Calculated properties

compound & space group & system & functional & remark & result \\
\hline
reaction EtCpH* → (EtCp)* + H* on Ni/Si-terminated NiSi(111) precovered with 1.9 (EtCp) per nm² & - & 1.54 nm² cell, EtCpH: 1-ethylcyclopentadiene & optB88-vdW//rev-vdW-DF2 & the same calculation in rev-vdW-DF2 missed its lab check on clean surfaces' barriers; the clean surface's cell may differ in width & energy of the transition state less that on the clean surface, both relative to the gas 0.07 eV \\
Si & - & defect pair of a substitutional Zn dopant and interstitial Co (Zn_{Si}–Coᵢ), charge 0, spin 1/2, about Cs symmetry, nucleus: Si with 4 Si at 2.36 to 2.39 Å and 1 Co at 2.81 Å, 2.81 Å from the atom with the most spin, mean of 2 alike & HSE06 & the ground state is unsure; may be spin-contaminated; the isotropic part lacks core polarization & principal ²⁹Si hyperfine value (smallest in size) -17.9 MHz; principal ²⁹Si hyperfine value (middle in size) -22.0 MHz; principal ²⁹Si hyperfine value (largest in size) -25.6 MHz \\
4H-SiC & P63mc & Al on Si's site next to interstitial O, in its lowest form at each charge & DD-r2SCAN & not checked against measurements & lowest principal value of the elastic dipole (positive if it expands the crystal) (charge +1, Fermi level at the valence band top) 10.5 eV; middle principal value of the elastic dipole (positive if it expands the crystal) (charge +1, Fermi level at the valence band top) 15.0 eV; highest principal value of the elastic dipole (positive if it expands the crystal) (charge +1, Fermi level at the valence band top) 29.4 eV \\
GaP & F4̄3m & Ga primary knock-on atom (PKA), PKA bonded to 4 P, 144-atom supercell, T = 0 K, recoil about 3° off [110] and 38° from the direction to a bonded neighbor, impact parameter 0.2 Å with the Ga atom 3.9 Å ahead & r2SCAN molecular dynamics & not checked against measurements; from the kinematics of one head-on collision with a free atom & minimum H ion energy to give the threshold recoil (for any lasting damage) 244 eV; minimum He ion energy to give the threshold recoil (for any lasting damage) 66.7 eV; minimum B ion energy to give the threshold recoil (for any lasting damage) 29.5 eV; minimum F ion energy to give the threshold recoil (for any lasting damage) 20.4 eV; minimum Ar ion energy to give the threshold recoil (for any lasting damage) 14.8 eV; minimum As ion energy to give the threshold recoil (for any lasting damage) 13.7 eV \\
P42/nmc tetragonal Hf₀.₂₅Zr₀.₇₅O₂, Ga on 6.25% of cation sites, compensating O vacancies on 1.56% of O sites & - & 0 GPa, Zr₂₃Hf₇Ga₂O₆₃ quasirandom supercell, single configuration & HSE06 on r2SCAN+rVV10 geometries & the same calculation in r2SCAN+rVV10 missed its lab check & energy relative to the polar Pca21 phase 7.7 meV per formula unit \\
reaction Ru(CH2CHCHCH2)(PhEt)* + O* → Ru(CH2CHCHCH)(PhEt)* + OH* on Ru(10-11) & - & PhEt: ethylbenzene & harmonic transition-state theory on RPBE//rev-vdW-DF2 & an adsorbate's ring lies on the surface, and has nearly left its metal & log10 of the forward rate constant in s⁻¹ (200 °C, per site at unit coverages) -2.4; log10 of the forward rate constant in s⁻¹ (300 °C, per site at unit coverages) 0.4; log10 of the forward rate constant in s⁻¹ (400 °C, per site at unit coverages) 2.3 \\
hexafluoroacetylacetone (enol) adsorbed on fluorinated bixbyite Y2O3(111), with 3.1 bridging F per nm² & - & coverage 0.52 per nm², reacted: split into C5HO2F6 (on Y) and H (on O), 1 O-H bond opened & rev-vdW-DF2//r2SCAN+rVV10 & not checked against measurements; other products may be lower & reactive adsorption energy from the gas (negative if exothermic) -2.56 eV \\
reaction HCOOH* → HCO* + OH* on Ir(111) precovered with 1.2 (EtCp) per nm² & - & cell cross-section 1.61 nm^2 & harmonic transition-state theory on RPBE//rev-vdW-DF2 & any barrier to entering the layer is left out & log10 of the reaction probability per collision from the gas (300 °C, if the layer doesn't block it) -11.3 \\